Computed values

TASK on r2SCAN geometries gives AlSb (F-43m) with Ge replacing 1.56% of the Al atoms (2.7×10²⁰ cm⁻³) (neutral dopants in a periodic supercell, lattice constants fixed at the undoped r2SCAN+rVV10 values, without SOC) (remark: not checked against measurements; a negative gap means that bands overlap) an energy separation of filled and empty bands in the doped crystal at the calculated k-points of -0.031 eV.